compound & symmetry & theory & remark & result \\
\hline
CsCoFeO$_{4}$ & Pna2$_{1}$, no. 33 & HSE & - & average volume per atom 18.5 A^3/atom \\
ScTa$_{6}$Ge & P4/nmm, no. 129 & r²SCAN & - & computed bandgap 0.00 eV \\
BiPa$_{2}$S$_{6}$ & P-1, no. 2 & HSE & - & computed bandgap 0.61 eV \\
FrK$_{2}$As (100) surface & Fm-3m, no. 225 & GGA-PBEsol & may be polar & E$_{surf}$ 0.39 J/m2 \\
Sr$_{3}$VO$_{5}$ & P4/nmm, no. 129 & r²SCAN+U & - & average volume per atom 14.2 A^3/atom \\
Ti$_{3}$Ag$_{2}$Ge$_{3}$ & P1, no. 1 & r²SCAN & - & E$_{form}$ -0.43 eV atom⁻¹ \\
CaFeRuO$_{4}$ & P2$_{1}$/c, no. 14 & r²SCAN+U & - & max. atomic moment 3.91 μ_B; energy of the lowest non-ferromagnetic order relative to the ferromagnetic state -23 meV per magnetic atom \\
MoSi$_{2}$As$_{4}$ & P6$_{3}$/mmc, no. 194 & HSE & - & computed bandgap 0.94 eV \\